Calculated properties

GGA-PBEsol gives Fe₂PtNi in No. 47 a density of states within about 0.2 eV of the Fermi energy of 0.629 states/eV per atom, an average band velocity magnitude at EF of 4.139 10⁵ m/s, a spin polarization near the Fermi level of -41.19 % and a highest spin moment of any atom of 2.667 Bohr magnetons.